First-principles data

| compound | space group | case | theory | remark | result |
|---|---|---|---|---|---|
| InMn4NiSe8 (indium manganese nickel selenide) | F-43m, #216 | - | vdW-DF2 | doubtful | atomic volume 24.0 Å³/atom |
| Ti-Ni-Pt compound TiNi2Pt | P4/mmm, #123 | -1.5% isotropic strain within the (001) plane | N12 | doubtful: the average over energy may be far from the value at the Fermi level itself, and can even change the other way | D(E) averaged from about 0.2 eV below to about 0.2 eV above EF 0.379 states/eV per atom |
| RbLiGeF6 | P312, #149 | - | mBEEF | doubtful: it includes the strain energy of another functional's geometry | ΔEf -2.97 eV/atom |
| V-Ru-Co compound V6RuCo | Pm-3, #200 | - | MS1 | doubtful: it includes the strain energy of another functional's geometry | ΔEf -0.25 eV/atom |
| Zn3Bi2S2Cl8 | C2/m | - | r²SCAN+D4 | - | ΔEf -1.09 eV/atom |
| Hf2S3Te | P3m1, #156 | - | DFT-HSE06 | - | D(E) averaged from about 0.2 eV below to about 0.2 eV above EF 0.138 states/eV per atom |
| Ti-Au-Ag compound Ti2AuAg | Pmm2, #25 | - | MACE-MPA-0 (machine-learned potential) | - | bulk modulus B0 121 GPa |
| Ta2SnTe3S3 | Cm, #8 | - | r²SCAN+D3(BJ) | - | D_calc 7.084 g/cm³; mean nearest-neighbor separation 2.595 Å; cell length a 14.11 Å; unit-cell parameter b 3.594 Å; lattice parameter c 9.344 Å; lattice parameter β (conventional cell) 108.3 degrees |